Simulation summary

When an O_N center (site 1 of 2) in Ta3CN2 (space group P-6m2) (1 in 16) is calculated with DFT-HSE06 (remark: doubtful: it includes the strain energy of another functional's geometry), the substitution energy E_sub is -1.6 eV.
When Bi substituting for Sb in NpSb (space group Fm-3m) (1 in 16) is calculated with DFT-PBEsol, the substitution energy E_sub is 0.6 eV.
When Zn substituting for Cu (site 4 of 5) in Pt6Cu5 (space group P1) (1 in 15) is calculated with DFT-HSE06 (remark: doubtful: it includes the strain energy of another functional's geometry), the substitution energy E_sub is -1.0 eV.
We ran r2SCAN+rVV10 on a Ni_Sn center in Cu3Sn (space group P6_3/mmc) (1 in 6) (remark: doubtful) and found that its substitution energy E_sub is 0.6 eV.